First-principles data

We ran r²SCAN ΔSCF on r²SCAN+rVV10 geometries on a surface Ga atom (bonded to 3 O, and to C of the adsorbate; 0.2 Å below the adsorbate-free surface's top heavy atom) beside reacted hexafluorobutadiene (split into F (on Ga) and C4F5 (on Ga and O)) on bare β-Ga2O3(010) (coverage 0.73 per nm²) (remark: its lab check passed, but had no case like this; the surface is metastable, as it has a lower form; other products may be lower) and found that its ΔE_B(Ga 2p3/2) relative to the substrate line is -0.33 eV, its initial-state contribution to the substrate-referenced gallium 2p3/2 binding-energy shift is -0.11 eV and its final-state component of the Ga 2p3/2 CLS (referenced to the substrate line) is -0.22 eV.